Simulation summary

- Nb2C [P-3m1], S substituting for C, 16.7% S: PW91 density of states N(E) averaged over approximately EF ± 0.4 eV 0.491 states/eV per atom
- TiPtS4 [P-3m1]: optB86b-vdW density of states N(E) averaged over approximately EF ± 0.4 eV 0.232 states/eV per atom
- TaWS2Se2 [P3m1], Sb substituting for S (next to 3 Ta), 1 in 8: LDA density of states N(E) averaged over approximately EF ± 0.4 eV 0.354 states/eV per atom
- Cr3Ga [Pm-3n], Ge substituting for Ga, 1 in 8: PW91 density of states N(E) averaged over approximately EF ± 0.4 eV 0.670 states/eV per atom
- hcp Ag [P6_3/mmc], neutral vacancy (VAg), 36-atom cell: PBE (remark: doubtful) density of states N(E) averaged over approximately EF ± 0.4 eV 0.290 states/eV per atom
- Cd1 Na2 Pb1 [F-43m], Bi on the Cd site (BiCd), 1 in 8: PBEsol density of states N(E) averaged over approximately EF ± 0.4 eV 0.279 states/eV per atom
- Hf1 Mo4 Zr1 [F-43m], Cr on the Mo site (CrMo), 6.25% Cr: PBE density of states N(E) averaged over approximately EF ± 0.4 eV 0.634 states/eV per atom
- Al1 Pd4 Zn1 [Pmn2_1]: PBEsol density of states N(E) averaged over approximately EF ± 0.4 eV 0.337 states/eV per atom, Voigt–Reuss–Hill shear modulus 56.34 GPa, E_VRH 153.1 GPa
- Ni3 Pt1 Si4 [R3], Al on the Si site (AlSi) (next to 6 Ni, 1 Pt and 6 Si), 25% Al: revTPSS density of states N(E) averaged over approximately EF ± 0.4 eV 0.279 states/eV per atom
- Ga3AlN3As [P3m1], O substituting for N (site 3 of 3), 1 in 12: PBE density of states N(E) averaged over approximately EF ± 0.4 eV 0.144 states/eV per atom
- As1 Ga4 P1 Sb2 [P1], neutral Ga antisite on the Sb site (GaSb) (site 1 of 2), 32-atom cell: r²SCAN density of states N(E) averaged over approximately EF ± 0.4 eV 0.143 states/eV per atom
- Se3 Zr1 [P2_1/m], La on the Zr site (LaZr), 12.5% La: LDA density of states N(E) averaged over approximately EF ± 0.4 eV 0.303 states/eV per atom
- Au2 Cu1 Sn3 [P6_3/mcm], Ag on the Cu site (AgCu), 16.7% Ag: r²SCAN density of states N(E) averaged over approximately EF ± 0.4 eV 0.340 states/eV per atom
- Zr4C3N [R-3m], B substituting for C (site 1 of 2), 8.33% B: PBE density of states N(E) averaged over approximately EF ± 0.4 eV 0.174 states/eV per atom
- Ge1 Si1 Sn1 [P3m1], neutral Ge monovacancy (VGe) (next to 4 Si), 24-atom cell: LDA density of states N(E) averaged over approximately EF ± 0.4 eV 0.204 states/eV per atom
- Hf4CN3 [Pm-3m], neutral N-on-C antisite, 32-atom cell: AM05 density of states N(E) averaged over approximately EF ± 0.4 eV 0.284 states/eV per atom